Computed values

According to r2SCAN, YCrFeCoC (Pmmm) ((001)-plane biaxial strain: -3%) has a density of states within about 0.2 eV of the Fermi level of 0.669 states/eV per atom, a spin polarisation near the Fermi level of -66.38 % and a largest spin moment on one atom of 2.215 μB.

At the AM05 level, Rb2GeBr2I2 (I4/mmm) shows a mean electron mass of 0.18 electron masses.

According to HSE06, PbSnS2 (P4/mmm) (remark: doubtful: it includes the strain energy of another functional's geometry) has an energy of formation of -0.4 eV per atom.

According to r2SCANh, ordered GaP0.25As0.25Sb0.5 (I-42m) has a calculated band gap of 1.1 eV.

According to PBEsol, ordered Ga0.5Al0.5P0.625As0.375 (Pmm2) has a hole mass (harmonic mean over directions) of 0.234 m_e.

At the MACE-MPA-0 (machine-learned potential) level, In7P2As2Sb3 (R3m) shows a bulk modulus of 47 GPa.

According to HSE06, RbNbO3 (R3m) has a calculated smallest direct gap of 5.111 eV.

At the PBEsol level, C8O4S2 (Pnnm) (remark: doubtful) shows a mean electron mass of 2.91 electron masses.

At the LDA level, RbAlS2 (Immm) shows a volume of 26 Å³ per atom.

At the LDA level, ordered Sn0.5Ge0.5S0.5Se0.5 (Pm) (under +1.5% shear between [100] and [001]) shows an energy relative to the unstrained cell of 0.428 meV/atom and a shear stress of 0.403 GPa.

At the PBEsol level, Sr2CaMgCl8 (Cmmm) ((100)-plane biaxial strain: -1%) shows a volume of 28 Å³ per atom.

According to r2SCAN+D4, ordered LiMg0.5Cd0.5F3 (P4/mmm) (remark: doubtful: it includes the strain energy of another functional's geometry) has an energy of formation of -2.8 eV per atom.

According to EAM (force field), Co3Ni8 (C2/m) has a volume of 11 Å³ per atom.

According to PBEsol, Ba2ScMoO6 (C2/m) (lattice parameters set to Ca2ScMoO6 values) has a density of states within about 0.2 eV of the Fermi level of 0.238 states/eV per atom.

According to PBEsol, Cu2CdIn2Se5 (Cm) has a bulk modulus of 60 GPa.

At the SevenNet-l3i5 (machine-learned potential) level, epsilon-Ni3N ((10-10)-plane biaxial strain: +3%) shows an energy relative to the unstrained cell of 8.140 meV/atom and a mean in-plane stress, positive in tension of 4.721 GPa.

At the PET-MAD-S 1.6 (machine-learned potential) level, HfTaNb4B8 (C2/m) ((001)-plane biaxial strain: +2.25%) shows an energy relative to the unstrained cell of 18.08 meV/atom and a mean in-plane stress, positive in tension of 11.84 GPa.

According to r2SCAN, InAl5As3Bi3 (P3m1) (lattice parameters set to InAl5As3Sb3 values) has a bulk modulus of 65 GPa.

According to PBEsol, Nb7Ru (Im-3m) (+4.5% uniaxial strain along [001]) has a volume of 17 Å³ per atom.

At the MACE-MPA-0 (machine-learned potential) level, ScCo5 (P6/mmm) shows an elastic constant C44 of 60.89 GPa, a Poisson's ratio (Hill average) of 0.323, a longitudinal speed of sound in a polycrystal of 5.988 km/s, a transverse speed of sound in a polycrystal of 3.060 km/s and an elastic Debye temperature of 433.7 K.

According to r2SCAN, Sc3GeN2 (P63/mmc) (pressurized to 3 GPa) has a lattice constant a of 3.206 Å, a lattice constant c of 18.60 Å, a density of 4.724 g/cm³, a mean distance to the nearest neighbour of 2.311 Å, a shortest distance from Ge to its first shell of neighbours of 2.845 Å and a longest distance from Ge to its first shell of neighbours of 3.206 Å.

At the MACE-MPA-0 (machine-learned potential) level, MgLa2SnO6 (R-3) shows an energy of formation of -2.9 eV per atom.

According to revTPSS, RbKAgSb (P-6m2) (remark: doubtful: it includes the strain energy of another functional's geometry) has an energy of formation of -0.2 eV per atom.

According to TM, NaIrS2 (P-3m1) has a hole mass (harmonic mean over directions) of 0.925 m_e.